DFT results

Crystal  Case  Functional  Remark  Result
4H-carborundum  F substituting for C (FC), 4H polytype, charge +2, spin 1/2, on the quasi-cubic site of C, about Cs symmetry, nucleus: F with 2 Si at 1.87 to 1.90 Å, part of the defect, 2.5 Å from the atom with the most spin  HSE06  this charge is never the stable one; in a test radical the isotropic part was over 25% off the all-electron value  isotropic ¹⁹F hyperfine coupling constant 1922 MHz; b(¹⁹F) in A∥ = a + 2b 52.5 MHz
gaseous C2H5I  name: iodoethane  CCSD(T)//ωB97X-D3(BJ)  -  vertical ionization energy 9.27 eV; IE_ad 9.19 eV
the aqueous cleavage of the Si-Si bond of Si(OH)3-SiH3 (a cluster model of silicon) by HF with H3O⁺  3 further explicit waters, etchant at 1 mol/L, its parts already together, associative path  PBE0-D3(BJ)/SMD//B3LYP-D4  this method missed its lab check  ΔG‡(25 °C, largest rise from reactants or any earlier minimum) 100.4 kJ/mol; log₁₀(k_TST/s⁻¹) per bond (25 °C, [preassociated etchant] = 1 M) -4.8
bare Al(111)  C atom (in C2H6N; bonded to 3 H and N; one of 2 alike) of the adsorbed product of the step Hf(NMe2)4 → Hf(NMe2)3* + NMe2*, coverage 0.91 per nm²  PBEsol ΔSCF on r2SCAN+rVV10 geometries  not checked against measurements; the product may have lower forms  C 1s core-electron binding energy shift (ΔCEBE) from C attached to 3 H and one N in an isolated Hf(NMe2)4 molecule after adding the work function of the surface without adsorbate -1.26 eV
a-In–Ga–Zn–O with cation ratio In:Ga:Zn = 1:2:1  O atom (bonded to 2 Ga and 1 Zn; 3.35 Å from the defect) at interstitial H (charge -1; as a hydroxyl; nearest metals Ga at 2.5 Å, Ga at 2.6 Å, Ga at 2.6 Å, In at 2.7 Å and Ga at 3.4 Å)  r2SCAN  such values missed their lab check; a learned potential made the glass; metals trap two of the electrons, and in HSE06 such forms are almost never as stable as charge +1; includes a lasting rearrangement of the glass  electric quadrupole coupling constant C_Q of the O-17 nucleus -3.67 MHz; asymmetry η_Q of the quadrupole coupling tensor 0.24
CO2 adsorbed on O-precovered Ru(0001) with 5.9 O atoms per nm²  1.02 nm² cell  rev-vdW-DF2  this method missed its lab check on clean surfaces  adsorbate binding energy (negative = attractive) -0.33 eV
a-In–Ga–Zn–O with cation ratio In:Ga:Zn = 1:1:2  O atom (bonded to 1 In and 3 Zn at 1.98 to 2.10 Å), defect-free, quenched sample 2  r2SCAN with semicore states  such values missed their lab check; a learned potential made the glass  electric quadrupole coupling constant C_Q of the O-17 nucleus 4.06 MHz
3-layer stack of H-MoTe2 in AbA BcB AbA stacking  sites lettered from the bottom, anions in capitals, in an applied vertical field D/ε0, positive upward, atoms held fixed  r2SCAN+rVV10  not checked against measurements  electronic polarizability per area α_⊥/ε_0 (from the slope of the potential step versus applied field) 18.89 Å